- SrMg₂H₆ in P4/mmm, No. 123, neutral V_H center (site 1 of 3), 72-atom cell: DFT-HSE06 calculated largest energy gap near the Fermi level 1.982 eV, calculated HOMO-LUMO gap 1.069 eV, net spin magnetic moment per cell 1 μ_B, maximum site-projected spin moment 0.028 μ_B
- Li₄Ba₂As₃P in Amm2, No. 38: DFT-PBEsol G_VRH 37.02 GPa, Young's modulus (Voigt–Reuss–Hill average) 86.29 GPa, highest phonon frequency at q = 0 for the cell used in the calculation 387.6 1/cm, alloy formation enthalpy from the I4/mmm parent compounds Li₂BaAs₂ and Li₂BaP₂ 4.537 meV/atom, ν (Hill average) 0.166, longitudinal sound velocity v_l (polycrystalline) 4.584 km s⁻¹
- ZrIrP in Pnma, Te substituting for P, 1 in 8: DFT-HSE06 density of states N(E) averaged over approximately E_F ± 0.4 eV 0.201 states/eV per atom
- KHg2AlS4 in I222, neutral Hg-on-Al antisite, 32-atom cell: DFT-r2SCAN mean outward NN displacement Δr around the defect 0.237 Å, maximum atomic displacement in the host lattice 0.245 Å
- HT-TiPtGe in Pnma, (001) surface, 7.5 Å film: DFT-PBEsol vacuum work function 4.36 eV
- GeSiC in I-4m2, (100) surface, 10.0 Å film: r2SCAN+D3(BJ) density of states N(E) averaged over approximately E_F ± 0.2 eV 0.165 states/eV per atom
- CdHg₂SeTe₂ (100) surface in Imm2, No. 44, 6.8 Å film: DFT-r2SCAN surface energy per unit area 0.23 J m-2
- CuAl₇ in Fm3̄m, No. 225, neutral Cu_Al center (next to 10 Al and 2 Cu), 64-atom cell, Al-rich: optB86b-vdW (remark: doubtful: it includes the strain energy of another functional's geometry) formation energy E_f -0.05 eV
- Sb6S2Se2Te5 in C2/m, sheet, 1 layer: HSE06+D3(BJ) (remark: doubtful: this k-mesh is coarse for a metal) electron affinity χ 4.33 eV
- MgLa2SiO6 in R-3, Cu substituting for Mg, 1 in 7: DFT-PBEsol ΔE_sub 5.44 eV
- La₅Ag₃ (110) surface in P4/mmm, No. 123, 8.0 Å film: HSEsol calculated E_g 0.00 eV
- CaZn₂AlSn in F222, No. 22: DFT-HSE06 volume per atom 21.3 Å^3/atom